Computed values

## reaction Ru(hfac)(CO)2* → Ru(hfac)(CO)* + CO* on Ru(0001), hfac: hexafluoroacetylacetonate
r²SCAN+rVV10//rev-vdW-DF2 results
remark: the same calculation in rev-vdW-DF2 missed its lab check
activation barrier from the adsorbed reactant: 0.53 eV